First-principles data

B1 Ca1 Li1 O3 (space group P-1, triclinic) was studied in MACE-MPA-0+D3(BJ) (machine-learned potential), where its formation enthalpy equals -2.9 eV atom⁻¹.